BN [F4̄3m, no. 216], Fe in an interstitial position (Feᵢ) by DD-RSH-CAM => nearest-neighbor Fe-B distance (charge state +2) 1.79 Å, nearest-neighbor Fe-B distance (charge state +1) 1.76 Å, nearest-neighbor Fe-B distance (charge state 0) 1.77 Å, nearest-neighbor Fe-N distance (charge state -1) 1.68 Å
zinc-blende BAs, Fe in an interstitial position (Feᵢ) by HSE06 => nearest-neighbor Fe-B distance (charge state +1) 2.09 Å
B₄C [Cm, no. 8], Fe in an interstitial position (Feᵢ) by r2SCAN (remark: this charge state isn't settled) => nearest-neighbor Fe-B distance (charge state +2) 2.02 Å